First-principles data

Q: What does DD-PBE0 on HSE06 geometries give for Au substituting for Si (Au_{Si}) in 4H-carborundum (4H polytype, charge -1, spin 1, on the hexagonal site of Si, about Cs symmetry, nucleus: C with 3 Si at 1.82 to 1.85 Å and 1 Au at 2.13 Å, 2.13 Å from the atom with the most spin) (remark: the ground state is unsure)?
A: The isotropic ¹³C hyperfine coupling a is 14.8 MHz, the axial ¹³C hyperfine coupling b (A∥ = a + 2b) is 13.0 MHz and the net spin on the atom (in its Voronoi cell) is 0.301 electrons.

Q: What does r2SCAN on HSE06 geometries give for Pd at a substitutional site (Pd_{C}) in carbon in Fd-3m (charge 0, spin 1, about C3v symmetry, nucleus: C with 4 C at 1.52 to 1.55 Å, 3.93 Å from the atom with the most spin, mean of 6 alike) (remark: in a test radical the isotropic part was over 25% off the all-electron value)?
A: The isotropic ¹³C hyperfine coupling a is 20.0 MHz and the axial ¹³C hyperfine coupling b (A∥ = a + 2b) is 2.00 MHz.